Computed values

Formula	System	Method	Remark	net growth per cycle of iridium at a deposition temperature of 400 °C [atoms/nm²]
thermal ALD of Ir on Ir(100) using IrF6 and CH3OH	doses: 10 Pa for 2 s then 100 Pa for 10 s, with 5 s purges	a mean-field microkinetic model on optB88-vdW//rev-vdW-DF2 (worse than guessing on published processes)	this model missed its lab check; saturation is unsure, as dense layers rebuild the surface; etching, with solid C favoured; that may be false, as this functional puts deposition too far uphill; etching may be this functional's error	-0.94